Computed values

When a 2D slab of 2H-WSSe (3-layer slab) is calculated with GGA-PBE (remark: doubtful), the electron affinity is 3.2 eV. We ran revPBE on a neutral Mo vacancy in molybdenum tetraboride (space group Immm) (cell size N_atoms = 25) and found that its density of states within about 0.4 eV of the Fermi level is 0.196 states/eV per atom. We ran GGA-PBE on the GaInAsSb (11-20) surface (space group R3m) (d_slab = 6.6 Å) and found that its surface energy is 0.4 J/m². We ran GGA-PBE on a neutral Ge-on-Sn antisite in SnSi3CGe3 (space group P3m1) (pure-element reservoirs, 32-atom supercell) (remark: doubtful: it includes the strain energy of another functional's geometry) and found that its formation energy is 0.2 eV. We ran LDA on the cuprite-type silver(I) oxide (111) surface (space group Pn-3m) (d_slab = 10.7 Å) and found that its electron affinity is 4.8 eV. When a neutral Ni vacancy in NiFe (space group R-3m) (32-atom supercell, Ni-rich conditions) is calculated with PET-OMat-S (machine-learned potential), the formation energy is 1.9 eV. As measured, undoped SiC (6H, P63mc) has a band gap of 3.0 eV (300 K, indirect). We ran GGA-PBE on Sb substituting for Si (site 2 of 3) in 6H-SiC (space group P63mc) (1 in 24) and found that its calculated widest gap near the Fermi level is 1.772 eV and its calculated gap between filled and empty levels is 0.000 eV. When the B1 calcium selenide (110) surface (d_slab = 8.3 Å) is calculated with r²SCAN, the ionization energy is 4.7 eV. As measured, bulk OsS2 (Pa-3) has an optical gap of 2.0 eV (298 K). We ran r²SCAN on the (100) surface of OsS2 (space group Pnnm) (13.5 Å film) and found that its calculated band gap is 0.0 eV. We ran GGA-PBEsol on the InScZnO4 (11-20) surface (space group R3m) (d_slab = 8.5 Å) and found that its ionization energy is 5.4 eV. We ran GGA-PBEsol on the fluorite-type Al2Cu (110) surface (d_slab = 12.2 Å) and found that its surface energy is 1.4 J/m². When PZT 50/50 (space group P4mm) is calculated with B3LYP, the calculated band gap is 4.1 eV. We ran LDA on Nb2Cr2CN (space group P21/m) and found that its density of states within about 0.4 eV of the Fermi level is 0.449 states/eV per atom. When a neutral N vacancy in w-aluminum nitride (cell size N_atoms = 36) is calculated with GGA-PBE, the net spin moment of the cell is 0.998 μB and the largest spin moment on one atom is 0.041 μB. We ran SevenNet-l3i5 (machine-learned potential) on the (11-20) surface of wurtzite CuCl (space group P63mc) (3.7 Å film) and found that its surface energy is 0.0 J/m². We ran LDA on a (110)-oriented film of tungsten disilicide (around 9 Å in thickness) and found that its calculated band gap is 0.0 eV.